{"compound": "beta-gallium sesquioxide", "space_group": "C2/m, #12", "system": "hydrogen-titanium pair (Hᵢ–Ti_Ga), charge +1, spin 1/2, on the Ga site with 6 O at a mean 2.00 Å, about C1 symmetry, nucleus: Ti with 6 O at 1.95 to 2.21 Å, part of the defect and with the most spin", "method": "r2SCAN on HSE06 geometries", "remark": "not checked against measurements", "⁴⁷Ti quadrupolar coupling constant [MHz]": -30.3}
{"compound": "hydrogen interstitial defect in a-In-Zn-O, In/Zn = 1/3", "system": "153-atom sample no. 7", "method": "r2SCAN + transition-state theory", "remark": "a learned potential made the glass; the activation energy is too high, to judge by measurements", "log10 of the diffusion pre-exponential factor D_0 in cm²/s, charge state +1, 100 to 400 °C": -0.7}
{"compound": "Be impurity at the Sigma 3 (112) symmetric tilt boundary about [11̄0] in bcc Mo", "system": "one solute atom per 0.73 nm²", "method": "RPBE", "remark": "only its sign in r2SCAN was checked against measurements", "Rice-Wang strengthening energy per solute atom (positive = strengthening, negative = embrittling), solute left at its as-cleaved site [eV]": -0.67}
{"compound": "H/Si(110) (H-capped everywhere but the reacting site)", "system": "those unreacted Si-H bonds that were held in place (7 per cell) around the step SiH2Cl2(g) → SiH2Cl* + Cl* (at two bonded surface atoms (bare Ge and bare Ge)), 1.3 nm² cell", "method": "finite-field PBEsol", "remark": "not checked against measurements; each bond is taken as a local mode", "total IR absorption intensity of these bonds' stretches in the step's initial state (E-field along the surface normal) [km/mol]": 48}
{"compound": "m-hafnium(IV) oxide", "system": "titanium-aluminum pair (TiHf–AlHf), charge 0, spin 1/2, about C1 symmetry, nucleus: O with 1 Ti at 1.89 Å and 2 Hf at 2.12 to 2.21 Å, 2.65 Å from the atom with the most spin", "method": "DD-PBE0 on HSE06 geometries", "remark": "a lower, rearranged state exists; the sign means little, as η is near 1", "¹⁷O quadrupolar coupling constant C_Q [MHz]": 1.96}
{"compound": "α-cristobalite SiO₂(101) surface with 4.9 single silanol groups per nm²", "system": "band of the rock of CH3 bonded to C (mixed with the twist of CH2 bonded to C and Zn; the higher in wavenumber of 2 such; one mode per cell) at the reacting site after the step O-SiMe3* + ZnEt2 → O-ZnEt* + SiMe3Et (earlier: SiMe3(NMe2) binds at O-H and loses NMe2 as HNMe2), 1.6 nm² cell", "method": "PBEsol", "remark": "such values missed their lab check in r2SCAN+rVV10; the product may have lower forms", "harmonic vibrational wavenumber ν̃ [cm-1]": 1195}
{"compound": "rutile germanium(IV) oxide", "space_group": "P4₂/mnm, #136", "system": "substitutional nickel impurity at the germanium site (NiGe), net spin 0 μB at charge 0 and 1 μB at charge -1", "method": "DD-r2SCAN", "remark": "such values missed their lab check", "E_em^vert (e⁻ capture, initial q = 0) [eV]": 2.52, "vertical optical ionization energy, electron to the conduction band, initial charge state -1 [eV]": 4.59, "vertical emission energy for radiative hole capture at charge state -1 [eV]": 0.41, "vertical hole photoionization energy of the defect in charge state 0 [eV]": 2.48}
{"compound": "(011̄2)-oriented InF₃ surface", "system": "ligand transfer F* + SiCl3(CH3) → Cl* + SiFCl2(CH3), which hands Cl to a top In atom (originally bonded to 6 F), 1.17 nm² cell", "method": "RPBE//r2SCAN+rVV10", "remark": "not checked against measurements", "pre-reaction adsorption energy, negative for a bound state [eV]": 0.40, "net reaction energy including product desorption, relative to the separated reactants [eV]": -0.66, "reaction energy from the separated reactants to the adsorbed products, before desorption [eV]": -0.13, "energy of the desorbed gaseous product relative to its adsorbed state [eV]": -0.53}
{"compound": "bare monoclinic-phase ZrO₂ (1̄11) substrate", "system": "Ti atom (in C9H21O3Ti; bonded to 3 O, and to 2 O of the surface) of reacted Ti(OiPr)4 (split into C9H21O3Ti (on O and Zr) and C3H7O (on Zr)), coverage 0.56 per nm²", "method": "r2SCAN on r2SCAN+rVV10 geometries", "remark": "other products may be lower; less sure, as electrons probably drifted into a level that the hole pulls down", "Bader charge of Ti with the core hole (hole charge included) [e]": 2.02, "change in adsorbate Bader electron population from the ground state to the core-hole state (overestimates electron transfer)": 0.51}
{"compound": "AlN", "space_group": "P63mc", "system": "ordered alloy with Be on 1 of 8 Al sites, wurtzite structure, neutral Al7BeN8 cell of symmetry P3m1, in tension along [0001], other stresses relaxed", "method": "r2SCAN", "remark": "the cell distorts with no load, and only one orientation of that was followed", "σ_true (tension, ε = 1%) [GPa]": 2.40, "σ_true (tension, ε = 2.5%) [GPa]": 6.21, "σ_true (tension, ε = 7.5%) [GPa]": 19.3, "σ_true (tension, ε = 10%) [GPa]": 25.3, "σ_true (tension, ε = 12.5%) [GPa]": 30.3}
{"compound": "non-crystalline In–Ga–Zn oxide with [In]:[Ga]:[Zn] = 1:3:2", "system": "O atom (bonded to 1 In and 2 Ga at 1.81 to 2.17 Å), defect-free, quenched sample 6", "method": "HSE06 on r2SCAN geometries", "remark": "such values missed their lab check; a learned potential made the glass", "C_Q (e²qQ/h) of ¹⁷O [MHz]": 5.07}
{"compound": "RhAl", "space_group": "Pm-3m", "system": "Al migration by the vacancy mechanism, self-diffusion", "method": "r2SCAN", "relaxation volume in the lowest-energy state [Å3]": -6.2, "relaxation volume ΔV_rel at the transition state [Å3]": 0.6}
{"compound": "Ru_Co at the coincidence interface of B20 CoSi(001) with O-terminated α-quartz SiO₂(0001)", "system": "substituting on the most compressed Co site, one solute atom per 1.54 nm², matched at 8:7 surface cells, rotated by 0°, SiO2 strained by 2.9% and 1.8%", "method": "r2SCAN", "remark": "not checked against measurements; an idealized interface, with no sites tried inside the SiO2; the partner has distorted; r2SCAN probably overstates its magnetism; the host has moments that may be an artifact; the interface was relaxed in a higher electronic state", "impurity segregation energy with respect to a substitutional lattice site in bulk CoSi (negative if bound) [eV]": -0.36}
{"compound": "SiCl₃N(CH₃)₂ on a NiSi(010) surface terminated by both Ni and Si atoms (indexed with b < a < c)", "method": "optB88-vdW//rev-vdW-DF2", "remark": "the same calculation in rev-vdW-DF2 missed its lab check", "adsorbate binding energy (negative = attractive) [eV]": -0.81, "E_f vs. CH₄(g), NH₃(g), SiH₄(g), HCl(g) and H₂(g) [eV]": -2.02}
{"compound": "second transition state in the aqueous cleavage of the Si-O bond of SiF-O at a corner of the cube Si8O12, whose other corners bear H (a cluster model of SiO2) by water", "system": "3 further explicit waters, in pure water, associative path; at this point: Si-O breaks and 2 H transfers", "method": "B3LYP-D4/C-PCM", "length of the Si–O bond to the leaving group [Å]": 1.932, "imaginary-mode frequency ν_i (magnitude) [cm-1]": 521}
{"compound": "S substituting for one Zr atom at a depth of 4.3 Å in Si-terminated ZrSi₂(021)", "system": "axes c < a < b, S relaxes off the site", "method": "RPBE on rescaled rev-vdW-DF2 geometries", "remark": "the same calculation in rev-vdW-DF2 missed its lab check on pure metals", "incorporation energy of S in place of Zr (vs. gaseous H₂S less H₂ for S, crystalline Zr for the removed atom) [eV]": 4.71, "seg. energy (ref. like site at depth 4.6 Å, negative favors this site) [eV]": 0.35}
{"compound": "wurtzite AlN alloyed with Dy at 25% of the cation sites", "system": "stress-free, one quasi-random Al36Dy12N48 cell, lowest unconstrained path found for polarization reversal in 48 formula units", "method": "HSE06 on r2SCAN+rVV10 geometries", "remark": "not checked against measurements", "ferroelectric switching barrier [meV per formula unit]": 55.2}
{"compound": "wurtzite gallium mononitride", "space_group": "P6₃mc, #186", "system": "scandium-boron pair (ScGa–BGa), charge +1, spin 1/2, about Cs symmetry, nucleus: N with 4 Ga at 1.93 to 1.96 Å, 2.98 Å from the atom with the most spin, mean of 2 alike", "method": "PBEsol on HSE06 geometries", "¹⁴N isotropic hyperfine coupling constant [MHz]": 2.56, "¹⁴N dipolar HFCC A_dip (A∥ = A_iso + 2A_dip) [MHz]": 3.28, "¹⁴N quadrupole coupling constant e²qQ/h [MHz]": 0.26, "Voronoi atomic spin population ρ [electrons]": 0.061}
{"compound": "zinc-blende gallium monophosphide", "space_group": "F4̄3m, #216", "system": "substitutional silver impurity at the gallium site (AgGa), net spin 2 μB at charge 0 and 1 μB at charge -1", "method": "DD-r2SCAN + one-dimensional multiphonon theory with HSE06 coupling", "remark": "the spin is unsure; from an extrapolated curve; other routes probably dominate; such values missed their lab check badly, and real capture can be far faster", "σ_p(T = 300 K) for direct multiphonon capture of a hole at a defect of charge -1 [cm²]": 2.2e-17}
{"compound": "ZrSiO4", "space_group": "I41/amd", "system": "interstitial Mo, in the growth that favours it most, with chemical potentials relative to the elements of 0 eV for Mo", "method": "r2SCAN with HSE06 band edges", "remark": "a lower state may be missing; not checked against measurements", "energy of formation for net charge +2 with the electron chemical potential at the VBM [eV]": -1.75, "energy of formation for net charge +1 with the electron chemical potential at the VBM [eV]": 2.21, "energy of formation for net charge 0 with the electron chemical potential at the VBM [eV]": 7.02, "energy of formation for net charge -1 with the electron chemical potential at the VBM [eV]": 12.72, "energy of formation for net charge -2 with the electron chemical potential at the VBM [eV]": 17.90, "ΔH_f (E_F = E_VBM + E_g/2) [eV]": 4.69}
{"compound": "ordered Ga₀.₇₅Al₀.₂₅P", "space_group": "P4̄3m, #215", "system": "substitutional iron impurity at the gallium site (FeGa), an ordered alloy", "method": "HSE06", "remark": "this method missed its lab check", "maximum stable charge state [e]": 0.00, "lowest thermodynamically stable charge state [e]": -1}
{"compound": "a-Ga-Zn-O (cation ratio Ga:Zn = 2:1)", "system": "O atom (neighbours Ga at 1.86 Å (which has 4 O), Ga at 1.90 Å (4 O), Ga at 1.92 Å (2 O); 2.77 Å from the defect) at an O vacancy holding one H (charge 0; as H on metal; the missing O was bonded to 2 Ga and 1 Zn; nearest metals Zn at 1.7 Å, Ga at 2.1 Å, Ga at 2.5 Å, Ga at 3.0 Å and Ga at 3.2 Å)", "method": "HSE06 on r2SCAN geometries", "remark": "not checked against measurements; a learned potential made the glass; it may ionize in a larger cell; this form is never the stable one in HSE06", "one-third of the trace of the ¹⁷O hyperfine tensor [MHz]": -63.2, "¹⁷O hyperfine coupling A_xx (smallest-magnitude principal value) [MHz]": -54.5, "¹⁷O hyperfine principal value (intermediate in magnitude) [MHz]": -54.6, "¹⁷O HFC tensor principal value of greatest magnitude [MHz]": -80.6}
{"compound": "ferroelectric lithium metatantalate", "system": "substitutional nickel impurity at the tantalum site (NiTa)", "method": "HSE06", "remark": "a charge may not be stable; this method missed its lab check on levels", "zero-phonon energy for electron capture at a centre of charge -2 [eV]": 3.52, "Franck-Condon shift d_FC for capture of an electron by a center of charge -2 [eV]": 1.25, "mean phonon energy ħω for electron capture at q = -2 [meV]": 86, "Huang–Rhys factor (lower bound) for electron capture in the -2 charge state": 14.5, "classical barrier for electron capture by multiphonon emission at a center of charge -2 [eV]": 1.03, "luminescence band maximum for radiative capture of an electron by the defect with charge -2 [eV]": 2.27}
{"compound": "fluorinated anatase TiO2(001), with 4.7 terminal F per nm²", "system": "recoil ejection of O from the surface, kick along the outward normal to the O atom, which has 2 O-Ti bonds to the surface and lies 0.91 Å below the highest atom, 1.28 nm² cell at 0 K", "method": "HSE06 on r2SCAN geometries", "remark": "not checked against measurements", "vertical dissociation energy for removing a neutral oxygen atom at fixed geometry [eV]": 8.33}
{"compound": "NH₃(ads) → NH₂(ads) + H(ads) on Ru(0001) at a C₂H₅ precoverage of 3.9 nm⁻²", "system": "1.02 nm² cell", "method": "rev-vdW-DF2", "TS N···H distance (bond cleavage) [Å]": 1.55, "magnitude of the imaginary frequency at the transition state in the rigid-slab approximation [cm-1]": 1089, "net QTAIM charge on the adsorbate in the transition state [e]": -0.28, "zero-point vibrational energy correction to the forward reaction barrier [eV]": -0.26}
{"compound": "water-induced rupture of the Ge–Ge bond in the model germanium cluster Ge(GeH₃)₃-GeH₃ with the aid of NH₃ in aqueous medium", "system": "3 further explicit waters, etchant at 1 mol/L, direct path with no adduct", "method": "B3LYP-D4/C-PCM", "remark": "this method missed its lab check; ωB97M-V's barriers for Ge and SiGe are far above those from measured etch rates", "ΔG at 25 °C from the lower to the upper of the two points defining the ωB97M-V barrier [kJ mol⁻¹]": 145.4}
{"compound": "H-modified Al(111) (10.9 H nm⁻² added to the bare surface)", "system": "recoil ejection of AlH from the surface, kick along the outward normal to the group AlH as a whole, which has 3 Al-Al and 3 Al-H bonds to the surface and whose Al lies 1.58 Å below the highest atom, 0.83 nm² cell at 0 K", "method": "RPBE on r2SCAN geometries", "remark": "the same calculation in r2SCAN missed its lab check on differences between elements' cohesive energies", "energy to remove a neutral AlH fragment to infinity without any relaxation [eV]": 4.02}
{"compound": "IGZO", "space_group": "R3m, #160", "system": "substitutional cerium impurity at the gallium site (CeGa), ordered model, charge +1, no free-carrier scattering, 1e20 defects/cm³, 300 K, relaxation-time approximation", "method": "r2SCAN + T-matrix and Boltzmann transport", "remark": "this method missed its lab check on dopants that give free carriers; the defect's scattering is probably a little low; the real, disordered material conducts heat much less well", "phonon frequency f_50 at 50% of the accumulated κ_ph [THz]": 1.3, "phonon mean-free-path threshold below which 50% of heat conduction occurs [nm]": 230}
{"compound": "corundum (aluminum(III) oxide)", "system": "copper-lanthanum pair (Cuᵢ–La_Al), charge +3, spin 1, about C1 symmetry, nucleus: O with 1 Cu at 1.91 Å and 4 Al at 1.95 to 2.11 Å, 1.91 Å from the atom with the most spin", "method": "HSE06", "site-projected net spin of p character (PAW sphere) [electrons]": 0.147}
{"compound": "non-crystalline In–Ga–Zn oxide with [In]:[Ga]:[Zn] = 3:1:1", "system": "O atom (neighbours Ga at 1.87 Å (which has 5 O), In at 2.03 Å (5 O), In at 2.03 Å (6 O)), defect-free, quenched sample 7, 1 eV broadening, energy scale calibrated to ZnO's measured peak", "method": "LAK with a full core hole on r2SCAN geometries", "remark": "such values missed their lab check; a learned potential made the glass", "X-ray absorption onset E_onset at the O K edge (0.25 Mb criterion) [eV]": 531.60, "E_centroid (O K-edge XAS, 528–548 eV) [eV]": 538.86, "O K-edge XAS peak position (1st of 4 peaks) [eV]": 533.2, "O K-edge NEXAFS peak energy (2nd peak out of 4) [eV]": 537.3, "energy of the 3rd of 4 absorption maxima at the oxygen K edge [eV]": 539.3, "location of the 4th of 4 maxima in the O K-edge absorption cross-section [eV]": 546.5}
{"compound": "Σ3 (112)[11̄0] symmetric tilt CSL boundary in CsCl-type RuAl with Ru substituted by Al", "system": "one antisite atom per 0.87 nm²", "method": "PBEsol", "remark": "not checked against measurements", "E_seg at the most stable segregation site, relative to a substitutional site in bulk RuAl (negative if bound) [eV]": -0.56}
{"compound": "CH₃OH* dissociation to CH₃O* and H* on Ir(211) with 1.6 preadsorbed methylcyclopentadienyl groups per nm²", "system": "1.82 nm² cell", "method": "r2SCAN+rVV10//rev-vdW-DF2", "remark": "the same calculation in rev-vdW-DF2 missed its lab check on clean surfaces' barriers; any barrier to entering the layer is left out", "saddle-point energy with respect to the gaseous reactant [eV]": -0.47}